LaAu (Cmcm)
functional: r2SCAN meta-GGA
remark: without LO-TO splitting
highest zone-center phonon frequency: 121 cm-1

Ba4Nb3O10 (I4/mmm)
functional: r2SCAN meta-GGA
remark: without LO-TO splitting
highest zone-center phonon frequency: 546 cm-1

C6H8MnN8O4 (Pnnm)
functional: r2SCAN+rVV10
remark: has imaginary modes; without LO-TO splitting
highest zone-center phonon frequency: 3442 cm-1

Hg3ZrS2Cl6 (P21/c)
functional: r2SCAN+rVV10
remark: without LO-TO splitting
highest zone-center phonon frequency: 350 cm-1

Er2Mg2Ru (I4/mmm)
functional: r2SCAN meta-GGA
remark: without LO-TO splitting
highest zone-center phonon frequency: 235 cm-1

Cs3(B12H12)Br (R-3m)
functional: r2SCAN meta-GGA
remark: without LO-TO splitting
highest zone-center phonon frequency: 2597 cm-1

wülfingite (Zn(OH)2)
functional: r2SCAN meta-GGA
remark: without LO-TO splitting
highest zone-center phonon frequency: 3397 cm-1

YO(NO3) (Pcca)
functional: r2SCAN+rVV10
remark: without LO-TO splitting
highest zone-center phonon frequency: 1654 cm-1

ordered GeTe0.25Se0.75 (R3m)
functional: r2SCAN+rVV10
remark: without LO-TO splitting
highest zone-center phonon frequency: 182 cm-1

MnTaMoO6 (P42nm)
functional: r2SCAN+U
remark: without LO-TO splitting
highest zone-center phonon frequency: 847 cm-1

AcBrClF (R3m)
functional: r2SCAN+rVV10
remark: without LO-TO splitting
highest zone-center phonon frequency: 306 cm-1

Li3GaSiO5 (Pna21)
functional: r2SCAN meta-GGA
remark: without LO-TO splitting
highest zone-center phonon frequency: 1047 cm-1

InCrAsO6 (P42nm)
functional: r2SCAN+U
remark: has imaginary modes; without LO-TO splitting
highest zone-center phonon frequency: 823 cm-1

Y2Cr2O7 (I41/a)
functional: r2SCAN+U
remark: without LO-TO splitting
highest zone-center phonon frequency: 710 cm-1

pyrite-type OsTe2
functional: r2SCAN meta-GGA
remark: without LO-TO splitting
highest zone-center phonon frequency: 206 cm-1

Mg7NiO8 (P4/mmm)
functional: r2SCAN+U
remark: without LO-TO splitting
highest zone-center phonon frequency: 629 cm-1